wurtzite AlN | RPBE | formation energy: -1.41 eV per atom; vs observed: formation enthalpy = -318.4 kJ/mol (wurtzite, 300 K)
tetragonal In7AlAs8 (#111) | PBE+D3(BJ) | formation energy: -0.23 eV per atom
Lu2In3Ga3 (Pmm2) | WC | formation energy: -0.42 eV per atom
trigonal In2Ga2SSe3 (#156) | r²SCAN+D3(BJ) | formation energy: -0.66 eV per atom
SnSi9 (R3m) | PET-MAD-S 1.6 (machine-learned potential) | formation energy: 0.07 eV per atom
monoclinic SnGe2Si3N8 (#6) | PBE+D3(BJ) | formation energy: -0.50 eV per atom
monoclinic Mo4SSe4Te3 (#6) | r2SCAN (remark: doubtful: it includes the strain energy of another functional's geometry) | formation energy: -0.58 eV per atom
Ta2O5 (Pbam) | PBE (remark: doubtful: it includes the strain energy of another functional's geometry) | formation energy: -2.88 eV per atom; vs observed: Ta2O5 (phase not stated): formation enthalpy = -2090 kJ/mol (298 K)
Sc2Si2O7 (P21/m) | MACE-MPA-0+D3(BJ) (machine-learned potential) | formation energy: -3.34 eV per atom
hexagonal Ta2V2Rh3Pd9 (#187) | PBE | formation energy: -0.39 eV per atom
AlBN2 (P-6m2) | LDA | formation energy: -0.59 eV per atom
rhombohedral HfTa2Nb2Si5 (#160) | AM05 (remark: doubtful: it includes the strain energy of another functional's geometry) | formation energy: -0.27 eV per atom
rhombohedral AuAlI4 (#166) | rVV10 | formation energy: -0.50 eV per atom
tetragonal IrCo2 (#140) | r2SCAN (remark: doubtful: it includes the strain energy of another functional's geometry) | formation energy: 0.36 eV per atom
monoclinic Pb4SiGe3 (#6) | SCAN (remark: doubtful: it includes the strain energy of another functional's geometry) | formation energy: 0.26 eV per atom
Mg2CdZnO4 (P3m1) | PBEsol | formation energy: -1.95 eV per atom